Calculated properties

* Al3PAs2 (P3m1), -1% biaxial strain in the (10-10) plane: PET-OMat-S+D3(BJ) (machine-learned potential) mean κ<sub>lat</sub> (T = 300 K) 47.64 W/(m K), phonon thermal conductivity perpendicular to the c-axis at 300 K 52.34 W/(m K), κ<sub>L</sub> along the c axis at 300 K 38.26 W/(m K), orientation-averaged phonon thermal conductivity at 300 K for isotopically pure material 47.64 W/(m K)
* β-silicon carbide, +1% biaxial strain in the (110) plane: GGA-PBEsol CBM effective mass 0.29 m0 [experiment: unstrained SiC (3C, F-43m): electron mass = 0.32 m_e (conductivity)]
* YAg2B2C (I4/mmm): r²SCAN incompressibility 138 GPa
* ordered CaSe<sub>0.25</sub>S<sub>0.75</sub> (Pm-3m, No. 221): PET-OMAD-S (machine-learned potential) isotropic aggregate V<sub>S</sub> 3.572 km s⁻¹, elastic Debye temperature θ<sub>D</sub> 413.7 K
* TiNbSi (P3m1, No. 156): r²SCAN enthalpy of formation -0.10 eV/atom
* SiGe (P3m1): GW (G0W0@PBE) theoretical E<sub>g</sub>^dir 1.463 eV
* L21 ScNi<sub>2</sub>Sn: GGA-PBEsol density of states within about 0.2 eV of the Fermi energy 0.626 states/eV per atom, ⟨v<sub>F</sub>⟩ 3.761 10⁵ m/s, G<sub>VRH</sub> 57.69 GPa, Hill-averaged Young's modulus 152.7 GPa, elastic constant C<sub>11</sub> 190.4 GPa, elastic constant C<sub>12</sub> 120.7 GPa
* cubic diamond (carbon), +1.6% biaxial strain in the (001) plane: revPBE hole effective mass (harmonic mean over directions) 0.333 m0 [experiment: C (diamond, Fd-3m): hole mass = 1.1 m_e (single crystal, 1e+16 carriers per cm³, 300 K, type IIb, p-type, optical)]
* ordered AlP<sub>0.5</sub>Sb<sub>0.5</sub> (P3m1, No. 156), at 1 GPa: r2SCAN+D4 hole effective mass (harmonic mean over directions) 0.282 m0
* niningerite (magnesium sulfide), at 15 GPa: GGA-PBE theoretical band gap 2.99 eV
* half-Heusler LiZnAs (F-43m): PET-OMat-S (machine-learned potential) mean κ<sub>lat</sub> (T = 300 K) 5.278 W/(m K), orientation-averaged phonon thermal conductivity at 300 K for isotopically pure material 5.406 W/(m K)
* Lu (lutetium) (P6<sub>3</sub>/mmc, No. 194): GGA-PBE ⟨v<sub>F</sub>⟩ 2.952 10⁵ m/s
* TiAgAl<sub>2</sub> (P-6m2, No. 187): PET-OMat-S (machine-learned potential) G<sub>VRH</sub> 55.54 GPa, Hill-averaged Young's modulus 142.3 GPa, elastic constant C<sub>11</sub> 167.2 GPa, elastic constant C<sub>12</sub> 69.68 GPa, elastic constant C<sub>13</sub> 80.55 GPa, elastic constant C<sub>33</sub> 178.7 GPa
* Hf<sub>2</sub>Pd (I4/mmm, No. 139), on the lattice of Hf2Cu: GGA-PBE density of states within about 0.2 eV of the Fermi energy 0.735 states/eV per atom, ⟨v<sub>F</sub>⟩ 3.994 10⁵ m/s
* AlI (aluminium monoiodide) (P6<sub>3</sub>/mmc, No. 194): DFT-LDA atomic volume 30.8 Å3/atom
* MgZn2Se3 (I-4m2): WC enthalpy of formation -0.82 eV/atom